DFT results

the gas-phase dissociation ZnMe(OAc)⁻ → ZnMe⁻ + OAc was studied in ωB97M-V//ωB97X-D3(BJ) (remark: not checked against measurements; the ion is at best metastable), where its dissociation energy at 0 K equals 3.76 eV.

the gas-phase dissociation SiH3(iPr-amd)⁻ → SiH2(iPr-amd)⁻ (rearranged) + H (iPr-amd: N,N'-diisopropylacetamidinato) was studied in ωB97M-V//ωB97X-D3(BJ) (remark: not checked against measurements; the ion is at best metastable; a dipole-bound anion wouldn't show in this basis), where its dissociation energy at 0 K equals 1.59 eV.

Within ωB97M-V//ωB97X-D3(BJ), the gas-phase dissociation Htfac⁺ (rearranged) → tfac⁺ (rearranged) + H (parent molecule: trifluoroacetylacetone (enol), tfac: the neutral radical of the trifluoroacetylacetonato ligand) (remark: not checked against measurements) is found to have a dissociation energy at 0 K of 3.57 eV.

Within ωB97M-V//ωB97X-D3(BJ), the gas-phase dissociation CoCl2(PMe3)⁻ → CoCl(PMe3) + Cl⁻ (remark: not checked against measurements) is found to have a dissociation energy at 0 K of 1.74 eV.

the gas-phase dissociation SrMe2⁻ → SrMe⁻ + CH3 was studied in ωB97M-V//ωB97X-D3(BJ) (remark: not checked against measurements), where its dissociation energy at 0 K equals 1.78 eV.

the gas-phase fragmentation of the AsBr anion to Br⁻ and neutral As was studied in ωB97M-V//ωB97X-D3(BJ) (remark: not checked against measurements), where its dissociation energy at 0 K equals 0.74 eV.

Within ωB97M-V//ωB97X-D3(BJ), the gas-phase dissociation B(NHMe)3⁺ → B(NHMe)2⁺ + NHMe (remark: not checked against measurements) is found to have a dissociation energy at 0 K of 2.31 eV.

Within ωB97M-V//ωB97X-D3(BJ), the reaction CI4⁺(g, rearranged) → CI3⁺(g) + I(g) (remark: not checked against measurements) is found to have a dissociation energy at 0 K of 0.09 eV.

the gas-phase dissociation Zn(tBu)2⁺ → Zn(tBu) + tBu⁺ was studied in ωB97M-V//ωB97X-D3(BJ) (remark: not checked against measurements), where its dissociation energy at 0 K equals 1.66 eV.

the gas-phase dissociation RuCl2(CO)2⁻ → RuCl2(CO)⁻ + CO was studied in ωB97M-V//ωB97X-D3(BJ) (remark: not checked against measurements), where its dissociation energy at 0 K equals 1.49 eV.

the gas-phase dissociation ZnMe(OCH2CF3)⁻ → ZnMe + OCH2CF3⁻ was studied in ωB97M-V//ωB97X-D3(BJ) (remark: not checked against measurements), where its dissociation energy at 0 K equals 1.67 eV.

Within ωB97M-V//ωB97X-D3(BJ), the gas-phase dissociation InMe2(NSi2H6)⁻ → InMe(NSi2H6) + CH3⁻ (remark: not checked against measurements) is found to have a dissociation energy at 0 K of 3.54 eV.

the gas-phase dissociation SnF(NH2)3⁺ → Sn(NH2)3 + F⁺ was studied in ωB97M-V//ωB97X-D3(BJ) (remark: not checked against measurements), where its dissociation energy at 0 K equals 13.47 eV.

the gas-phase dissociation AlMe2(OSiMe3)⁺ → AlMe2⁺ + OSiMe3 was studied in ωB97M-V//ωB97X-D3(BJ) (remark: not checked against measurements), where its dissociation energy at 0 K equals 2.98 eV.

the gas-phase dissociation PMe2(NHMe)⁺ → PMe2 + NHMe⁺ (rearranged) was studied in ωB97M-V//ωB97X-D3(BJ) (remark: not checked against measurements), where its dissociation energy at 0 K equals 1.85 eV.

Within ωB97M-V//ωB97X-D3(BJ), the gas-phase dissociation Ga(OH)3⁻ → Ga(OH)2 + OH⁻ (remark: not checked against measurements) is found to have a dissociation energy at 0 K of 3.15 eV.

Within ωB97M-V//ωB97X-D3(BJ), the gas-phase dissociation SnCl3(NHtBu)⁻ → SnCl3 + NHtBu⁻ (remark: not checked against measurements) is found to have a dissociation energy at 0 K of 4.07 eV.

the gas-phase dissociation ReO3Me⁻ → ReO3 + CH3⁻ was studied in ωB97M-V//ωB97X-D3(BJ) (remark: not checked against measurements), where its dissociation energy at 0 K equals 4.86 eV.

the gas-phase dissociation CH3CCl3⁺ (in loosely held pieces) → CH3CCl2⁺ + Cl (parent molecule: 1,1,1-trichloroethane) was studied in ωB97M-V//ωB97X-D3(BJ) (remark: not checked against measurements), where its dissociation energy at 0 K equals 0.15 eV.

the dissociation of TiFCl⁻ into TiCl and F⁻ in the gas phase was studied in ωB97M-V//ωB97X-D3(BJ) (remark: not checked against measurements; a ground state's spin is unsure), where its dissociation energy at 0 K equals 4.27 eV.

the gas-phase dissociation ZnCl(OiPr)⁺ → ZnCl + OiPr⁺ (rearranged) was studied in ωB97M-V//ωB97X-D3(BJ) (remark: not checked against measurements; unsure, as CCSD(T) disagrees; the ion is at best metastable), where its dissociation energy at 0 K equals -0.22 eV.

the gas-phase dissociation ZrF4(NMe3)⁺ (in loosely held pieces) → ZrF4⁺ + NMe3 was studied in ωB97M-V//ωB97X-D3(BJ) (remark: not checked against measurements), where its dissociation energy at 0 K equals 6.33 eV.

the gas-phase dissociation Rh(EtCp)(cod)⁻ → Rh(cod)⁻ + EtCp (cod: 1,5-cyclooctadiene) was studied in ωB97M-V//ωB97X-D3(BJ) (remark: not checked against measurements; a ground state's spin is unsure; the ion is at best metastable), where its dissociation energy at 0 K equals 3.64 eV.

the dissociation of OsH3⁻ into OsH2 and H⁻ in the gas phase was studied in ωB97M-V//ωB97X-D3(BJ) (remark: not checked against measurements; a ground state's spin is unsure), where its dissociation energy at 0 K equals 3.39 eV.

the gas-phase dissociation InH2⁻ → InH + H⁻ was studied in ωB97M-V//ωB97X-D3(BJ) (remark: not checked against measurements), where its dissociation energy at 0 K equals 2.05 eV.

Within ωB97M-V//ωB97X-D3(BJ), the gas-phase dissociation GaFCl⁺ → GaCl + F⁺ (remark: not checked against measurements) is found to have a dissociation energy at 0 K of 11.81 eV.

Within ωB97M-V//ωB97X-D3(BJ), the gas-phase dissociation Si(vinyl)Cl2⁻ → SiCl2⁻ + C2H3 (remark: not checked against measurements) is found to have a dissociation energy at 0 K of 3.56 eV.

Within ωB97M-V//ωB97X-D3(BJ), the dissociation of gas-phase SnCl2Br2⁺ into SnCl2Br⁺ and Br (remark: not checked against measurements) is found to have a dissociation energy at 0 K of 0.94 eV.

the gas-phase dissociation FeCp(CO)2⁺ → FeCp(CO) + CO⁺ was studied in ωB97M-V//ωB97X-D3(BJ) (remark: not checked against measurements), where its dissociation energy at 0 K equals 8.56 eV.

the gas-phase dissociation GeBr4⁻ → GeBr3 + Br⁻ was studied in ωB97M-V//ωB97X-D3(BJ) (remark: not checked against measurements), where its dissociation energy at 0 K equals 2.00 eV.

the gas-phase fragmentation of precursor ion [C2H5Br]⁻ (a loose complex) to product ion [CH3CHBr]⁻ by neutral loss of H (parent molecule: bromoethane) was studied in ωB97M-V//ωB97X-D3(BJ) (remark: not checked against measurements), where its dissociation energy at 0 K equals 3.94 eV.

Within ωB97M-V//ωB97X-D3(BJ), the dissociation of gas-phase NH2F⁺ into NHF⁺ and H (remark: not checked against measurements; a ground state's spin is unsure) is found to have a dissociation energy at 0 K of 5.12 eV.